Formula; Case; Functional; Remark; Result
Si(110), with one H on each top Si atom; "etch step (*Si)(*SiH)SiH2 → the surface without it + SiH2(g) (SiH2 leaving; once the site has reacted with 1 H2), 1.25 nm² cell"; HSE06-D3(BJ)//r2SCAN+rVV10; its k-points omit Γ, so the gap may be too wide; "calculated gap of the thin slab with its surface states (before the step) 2.51 eV; highest occupied level of the slab (before the step, relative to vacuum) -5.56 eV; lowest unoccupied level of the slab (before the step, relative to vacuum) -3.05 eV; calculated gap of the thin slab with its surface states (after the step, with any gaseous product gone) 2.29 eV; highest occupied level of the slab (after the step, with any gaseous product gone, relative to vacuum) -5.56 eV; lowest unoccupied level of the slab (after the step, with any gaseous product gone, relative to vacuum) -3.27 eV"
α-cristobalite SiO2(101) slab with 4.9 single Si–OH groups per square nanometer of surface; "reaction O-Sn(NMe2)3* + H2 → O-SnH(NMe2)2* + HNMe2 (co-reactant's ligand exchange; following O-H* + Sn(NMe2)4 → O-Sn(NMe2)3* + HNMe2; the grafted Sn is bonded to one O of the surface), in-plane supercell area of 1.63 nm²"; HSE06-D3(BJ)//r2SCAN+rVV10; -; "calculated gap of the thin slab with its surface states (before the step) 4.55 eV; highest occupied level of the slab (before the step, relative to vacuum) -5.78 eV; lowest unoccupied level of the slab (before the step, relative to vacuum) -1.24 eV; calculated gap of the thin slab with its surface states (at the transition state) 4.73 eV; calculated gap of the thin slab with its surface states (after the step, with any gaseous product gone) 5.38 eV; highest occupied level of the slab (after the step, with any gaseous product gone, relative to vacuum) -6.37 eV"
amorphous Si3N4 with 4.3 NH2 and 4.3 NH per nm²; reaction N-H* + SiH3(NiPr2) → N-SiH3* + HNiPr2 (first ligand exchange), 1.16 nm² cell; HSE06-D3(BJ)//r2SCAN+rVV10; "its edge-sharing tetrahedra may be unusually reactive; one patch of a glass that a learned potential made"; "calculated gap of the thin slab with its surface states (after the step, with any gaseous product gone) 4.50 eV; highest occupied level of the slab (after the step, with any gaseous product gone, relative to vacuum) -5.46 eV; lowest unoccupied level of the slab (after the step, with any gaseous product gone, relative to vacuum) -0.96 eV"